{"compound": "zinc-blende VN", "method": "DFT-PBE", "remark": "doubtful", "relative energy (rocksalt phase = 0) [meV per atom]": 118.3}
{"compound": "PbS", "space_group": "I4/mmm", "method": "DFT (LDA)", "remark": "doubtful: it includes the strain energy of another functional's geometry", "relative energy (rocksalt phase = 0) [meV per atom]": 1.79}
{"compound": "NbN", "space_group": "P63mc", "method": "SCAN", "remark": "doubtful: it includes the strain energy of another functional's geometry", "relative energy (rocksalt phase = 0) [meV per atom]": 183.6}
{"compound": "PbTe", "space_group": "P6₃/mmc", "method": "DFT-PBEsol", "remark": "doubtful: it includes the strain energy of another functional's geometry", "relative energy (rocksalt phase = 0) [meV per atom]": 41.02}
{"compound": "GeTe", "space_group": "P63/mmc", "method": "PET-OMat-S (machine-learned potential)", "remark": "doubtful: it includes the strain energy of another functional's geometry", "relative energy (rocksalt phase = 0) [meV per atom]": 39.87}
{"compound": "CsCl-type LiCl", "method": "DFT-PBEsol", "remark": "doubtful: it includes the strain energy of another functional's geometry", "relative energy (rocksalt phase = 0) [meV per atom]": 270.3}
{"compound": "wurtzite MgS", "space_group": "P63mc", "system": "started as Cmc21", "method": "WC", "remark": "doubtful: it includes the strain energy of another functional's geometry", "relative energy (rocksalt phase = 0) [meV per atom]": 71.19}
{"compound": "h-MgO", "space_group": "P6₃/mmc", "method": "DFT (LDA)", "relative energy (rocksalt phase = 0) [meV per atom]": 88.46}
{"compound": "zinc-blende PbSe", "method": "revPBE", "remark": "doubtful: it includes the strain energy of another functional's geometry", "relative energy (rocksalt phase = 0) [meV per atom]": 124.5}
{"compound": "AgCl", "space_group": "Pm-3m", "method": "rSCAN", "remark": "doubtful: it includes the strain energy of another functional's geometry", "relative energy (rocksalt phase = 0) [meV per atom]": 123.5}
{"compound": "ZrC", "space_group": "P-6m2", "method": "RPBE", "relative energy (rocksalt phase = 0) [meV per atom]": 729.8}
{"compound": "GeSe", "space_group": "P6₃/mmc", "method": "PET-OMAD-S (machine-learned potential)", "remark": "doubtful: it includes the strain energy of another functional's geometry", "relative energy (rocksalt phase = 0) [meV per atom]": 64.00}
{"compound": "ScN", "space_group": "P6₃/mmc", "method": "DFT-PBEsol", "relative energy (rocksalt phase = 0) [meV per atom]": 350.3}
{"compound": "WC-type VC", "method": "GFN1-xTB (tight binding)", "relative energy (rocksalt phase = 0) [meV per atom]": 216.3}
{"compound": "TiC", "space_group": "P-6m2", "method": "revPBE", "remark": "doubtful: it includes the strain energy of another functional's geometry", "relative energy (rocksalt phase = 0) [meV per atom]": 665.4}
{"compound": "FeO", "space_group": "Fm-3m", "system": "started as I4/mmm", "method": "CHGNet 0.3.0 (machine-learned potential)", "relative energy (rocksalt phase = 0) [meV per atom]": 0.00}